## adsorbate-free Mo (110) facet, C atom (bonded to 3 H and Zn, and to Mo of the surface) of intact adsorbed ZnMe2, at a coverage of 0.89/nm²
r2SCAN+rVV10 results
remark: at best metastable, as a reacted form is lower
shortest C-H bond distance: 1.09 Å
longest C–H bond: 1.10 Å
d_C-Zn: 1.99 Å
distance from adsorbate C to the bonded surface Mo atom: 2.69 Å
Δz above the uppermost heavy atom of the adsorbate-free surface: 2.8 Å